Simulation summary

A H interstitial defect (H(i)) in W (tungsten) (Pm-3n) (most stable site, H next to 4 W) was studied in r²SCAN, where its shortest H-W distance equals 1.88 Å and its distance of H from the nearest ideal W site equals 1.82 Å.